First-principles data

[DFT-r2SCAN] a-In–Ga–Zn–O with cation ratio In:Ga:Zn = 2:3:1, O atom (bonded to 2 In, 1 Ga and 1 Zn; 3.08 Å from the defect) at interstitial H (charge +1; as a hydroxyl; nearest metals Ga at 2.4 Å, Ga at 2.7 Å, In at 2.7 Å, Zn at 2.8 Å and Ga at 2.9 Å) (remark: such values missed their lab check; a learned potential made the glass): nuclear quadrupole coupling constant C_Q of ¹⁷O = -3.32 MHz, ηQ = 0.38
[harmonic transition-state theory on RPBE//rev-vdW-DF2] the reaction SiHN(C(CH3)(NCH(CH3)2))(CH(CH3)2)* → SiN(C(CH3)(NCH(CH3)2))(CH(CH3)2)* + H* on Co/Si-terminated CoSi(100): base-10 logarithm of the forward reaction rate constant in s⁻¹ at 200 °C = 13.0, base-10 logarithm of the forward reaction rate constant in s⁻¹ at 300 °C = 13.1, base-10 logarithm of the forward reaction rate constant in s⁻¹ at 400 °C = 13.1, log10(k_rev/s⁻¹) at 300 °C, per site at unit coverages = 11.2
[HSE06 on r²SCAN geometries] indium arsenide (InAs) (F-43m, cubic), H interstitial at the (111) CTB, a rotation twin, charge +1 (remark: not checked against measurements): minimum segregation energy over sites in the planar fault, for the side of the polar fault on which the defect has the lower energy, negative if bound to the fault = -0.023 eV
[DFT-HSE06] Si dangling bond back-bonded to two Si and one O near the interface of the Al2O3/SiO2/Si(001) stack, 0.6 Å into the Si from interface 1, the upper (001) face of Si against SiO2 (remark: one site in one model; shallow levels aren't counted): stable charge state q for EF = EV (Si) = 1 e, equilibrium defect charge for the Fermi level at EC of Si = 0.00 e
[rev-vdW-DF2] CHCHCH adsorbed on Hf/N-terminated HfN(100) (remark: the program warned about an electronic state): Bader charge on the adsorbate (net) = -1.55 e, ΔΦ_ads at an area of 1.03 nm² per adsorbate = 0.46 eV, wavenumber of the stiffest harmonic adsorbate mode = 2924 cm^-1
[transition-state theory on r²SCAN+rVV10] fluorinated ZnO(10-10) in the wurtzite structure, 11.9×10¹⁴ F/cm², ligand transfer F* + SOCl2 → Cl* + SOFCl, which hands Cl to a top Zn atom (originally bonded to 4 F and 1 O), 1.34 nm² cell (remark: this method missed its lab check on barriers; the products lie above the transition state; the surface is metastable, as it has a lower form): log10 of the rate per empty site in s⁻¹ for gas-phase reactant at 1 Torr crossing the barrier at 150 °C = -0.5, log10 of the rate per empty site in s⁻¹ for gas-phase reactant at 1 Torr crossing the barrier at 250 °C = -0.3, log10 of the rate per empty site in s⁻¹ for gas-phase reactant at 1 Torr crossing the barrier at 350 °C = -0.2, log10 of the rate coefficient in s⁻¹ for crossing the activation barrier from the adsorbed state, 150 °C = 5.2, log10 of the rate coefficient in s⁻¹ for crossing the activation barrier from the adsorbed state, 250 °C = 6.6, log10 of the rate coefficient in s⁻¹ for crossing the activation barrier from the adsorbed state, 350 °C = 7.5
[r²SCAN+rVV10 with PBEsol's Born charges and ε∞] Hf-doped SrTiO3 perovskite (1 Hf replacing Ti per 4 f.u.), (001) film clamped to the lattice of SrVO3, space group P4, pseudocubic axes a ≤ b, single domain at 0 K and fixed strain (remark: this method missed its lab check; for one orientation of the dopants; the cell is polar, so this may be a frozen ferroelectric's response; omits the quantum motion that keeps real SrTiO3 non-polar): Tr(ε_static)/3 = 51.5, static out-of-plane permittivity = 39.8, static dielectric constant ε0 in the a direction = 57.4, static permittivity in the b direction = 57.4, static dielectric constant along c = 39.8
[r²SCAN+rVV10] antipolar orthorhombic (Pbca) Hf0.5Zr0.5O2 with Si on 6.25% of the cation sites, clamped to the polar phase's (111) plane at +2% biaxial strain, in its own lowest orientation, one quasi-random Hf15Zr15Si2O64 cell: average effective coordination number of O = 3.1, mean bond length around O = 2.098 Å
[r²SCAN+rVV10] short-circuited Hf(0001)/wurtzite Al0.67Sc0.33N(0001)/Hf(0001) capacitor, 8 cation planes thick, ordered alloy with zigzag chains of the rarer cation, hcp Hf strained to fit the film, single domain (remark: not checked against measurements; an interface reacted): out-of-plane strain at the film center relative to bulk with the same in-plane lattice parameters = 0.3 %
[r²SCAN+rVV10//rev-vdW-DF2] Al–Cl scission reaction Al(C5H7O2)Cl2* → Al(C5H7O2)Cl* + Cl* (C5H7O2 = acac) on Al/Rh-terminated RhAl(110), acac: acetylacetonate (remark: the same calculation in rev-vdW-DF2 missed its lab check): energy barrier for the surface reaction from the adsorbed initial state = 0.40 eV, energy of the activated complex relative to the reactant in the gas phase = -1.57 eV
[rev-vdW-DF2] AlFI3(ads) on Al3Ta(110) with Al termination (remark: this method missed its lab check; an adsorbate has partly split; some starts fell apart, so it may be short-lived): formation energy w.r.t. Al(s) + HF(g) + HI(g) + H2(g) = -6.66 eV
[DFT-HSE06] interstitial O in amorphous In-Ga-Zn oxide (In:Ga:Zn = 10:1:1), at a site where it rests at charge 0 as a peroxide ion, with O bonded to In at 2.09 Å, In at 2.24 Å, and O bonded to Zn at 2.06 Å, In at 2.14 Å, Fermi level at the conduction band minimum, against ½O2 (remark: a learned potential made the glass; not checked against measurements, and a related check on crystals missed; one site in one model): E_form, charge state 0 = 0.81 eV, E_form, charge state -2 = -0.70 eV
[scalar-relativistic MP2] an isolated pair of neutral Li and Os atoms, lowest electronic state found, relative to the separate atoms (remark: not checked against measurements): interaction energy ΔE_int at 0.4 Å = 707.9 eV, interaction energy ΔE_int at 0.45 Å = 506.0 eV, interaction energy ΔE_int at 0.5 Å = 368.4 eV, interaction energy ΔE_int at 0.6 Å = 205.4 eV
[rev-vdW-DF2] cyclic CH2CH2CH2CH2CH adsorbed on the Mo(321) surface (remark: this method missed its lab check): reaction energy of formation from gaseous CH4 and gaseous H2 = 2.56 eV
[r²SCAN+rVV10] low-k organosilicate glass (SiCOH) with a 2:3 CH3:Si ratio (Si27C18O45H54 supercell), reaction Si-CH3 + H2O → Si-OH + CH4 of one molecule with one Si-CH3 bond, at one 1.84 Å bond picked as typical, with the attacked Si bonded to 3 O and 1 C, and the leaving C to 3 H and 1 Si at angles of 109°, 110° and 113° to the bond (remark: barely checked against measurements; the glass is a bond-switching model; probably about 0.2 eV too low, to judge by coupled cluster on molecules): ΔE‡ (relative to the separated gas molecule and glass) = 1.69 eV, energy barrier relative to the most stable pre-reaction complex at the bond = 2.12 eV
[transition-state theory on r²SCAN+rVV10] a-HfO2 with a surface OH coverage of 6.7 per nm², (cyclopentadienyl)tris(dimethylamido)zirconium adsorbed, 1.19 nm² cell (remark: not checked against measurements; includes a rearrangement of the surface; one patch of a glass that a learned potential made): Arrhenius activation energy Ea,des for desorption of the intact molecule, T = 250 °C = 1.66 eV, log10 of the desorption prefactor of the molecularly adsorbed species in s⁻¹ at 250 °C = 22.4, 150 °C rate constant for desorption as the intact molecule, as log10(k/s⁻¹) = 2.6, 250 °C rate constant for desorption as the intact molecule, as log10(k/s⁻¹) = 6.4, 350 °C rate constant for desorption as the intact molecule, as log10(k/s⁻¹) = 9.0, 450 °C rate constant for desorption as the intact molecule, as log10(k/s⁻¹) = 10.8
[LAK with a full core hole on r²SCAN geometries] a-In–Ga–Zn–O with cation ratio In:Ga:Zn = 1:1:2, O atom (neighbours Ga at 1.85 Å (which has 4 O), In at 2.08 Å (5 O), In at 2.19 Å (4 O); 3.57 Å from the defect) at an O vacancy (charge 0; the missing O was bonded to 1 In, 1 Ga and 2 Zn; nearest metals Zn at 1.6 Å, In at 1.9 Å, Zn at 2.3 Å, Ga at 2.5 Å and Zn at 3.2 Å) (remark: such values missed their lab check; a learned potential made the glass; it may ionize in a larger cell; includes a lasting rearrangement of the glass): defect-induced shift of the same atom's O K-edge onset = -0.67 eV, ΔE_centroid (O K-edge XAS, relative to the same atom without the defect) = 0.02 eV
[r²SCAN+rVV10] F-substituted anatase TiO2 with 4 F on the O sublattice and 1 vacancy on the Ti sublattice per 16 f.u., lowest arrangement found, stress-free, space group C2, the ideal anatase cell's axes a ≤ b (remark: not checked against measurements): cell length a = 3.791 Å, cell length b = 3.791 Å, lattice parameter c = 9.436 Å, V_cell/Z = 33.90 Å3, largest cell-angle deviation Δθ_max from 90° = 0.2 °
[DFT-PBEsol] GaN in the wurtzite structure, (0001) film at -1% biaxial strain, single domain (remark: not checked against measurements): C11 = 361 GPa, C12 = 143 GPa, C13 = 97 GPa, C33 = 403 GPa, C44 = 90 GPa
[HISS] N_O in a-InGaZnO4 (cooling rate 270 K/ps), at an O site originally bonded to Ga at 1.84 Å, Zn at 1.98 Å, Zn at 2.15 Å, In at 2.20 Å, Fermi level at the conduction band minimum, against ½N2 and ½O2 (remark: a learned potential made the glass; not checked against measurements, and a related check on crystals missed; a single hole may be bound too weakly; one site in one model): E_form, charge state 0 = 4.87 eV
[RPBE//rev-vdW-DF2] CHNH(ads) → CNH(ads) + H(ads) on Si-terminated IrSi(011) (axes b < a < c) (remark: not checked against measurements): surface reaction energy ΔE, each adsorbate in its own cell = 0.48 eV
[r²SCAN-D4//ωB97X-D3(BJ)] the gas-phase dissociative ionization e⁻ + MoCp(CO)(NO) → Mo(CO)(NO) + Cp⁺ + 2 e⁻ (remark: not checked against measurements; the double hybrid and the other functionals disagree; a ground state's spin is unsure): thermochemical threshold Eth(0 K) = 12.51 eV
[DFT-r2SCAN] nitrogen substituting for oxygen in amorphous indium gallium zinc oxide (In:Ga:Zn = 2:1:2), at an O site originally bonded to Zn at 2.03 Å, Zn at 2.08 Å, In at 2.11 Å, In at 2.25 Å (remark: a learned potential made the glass; not checked against measurements, and a related check on crystals missed; the RPA puts such levels lower in energy; one site in one model; in a larger cell the conduction band may take its electrons): trap depth Ec − Et (+1/−1) = 0.46 eV
[harmonic transition-state theory on rev-vdW-DF2] the reaction CH3C(CH)CH* → CH3CCH* + CH* on Al/Ni-terminated NiAl(110) (remark: this method missed its lab check on barriers): base-10 logarithm of the forward reaction rate constant in s⁻¹ at 200 °C = 2.6, base-10 logarithm of the forward reaction rate constant in s⁻¹ at 300 °C = 4.4, base-10 logarithm of the forward reaction rate constant in s⁻¹ at 400 °C = 5.6, log10(k_rev/s⁻¹) at 300 °C, per site at unit coverages = 4.8